Ag3AsS4 (Pmn21), at 0.5 GPa
functional: SCAN+rVV10
computed direct gap Eg,dir: 0.802 eV